{"formula": "RuTi₃(001) slab", "sg": "Immm", "xc": "r2SCAN", "surface energy [J/m2]": 2.48}
{"formula": "Y6Bi17CrO36", "sg": "P1", "case": "(210) surface", "xc": "r2SCAN", "surface energy [J/m2]": 0.51}
{"formula": "Bi3InSn2Se8", "sg": "C2/m", "case": "(201) surface", "xc": "r2SCAN+rVV10", "remark": "may be polar", "surface energy [J/m2]": 0.44}
{"formula": "Al₂₄CoGa₇N₃₂(111) slab", "sg": "Cm", "xc": "r2SCAN", "surface energy [J/m2]": 2.12}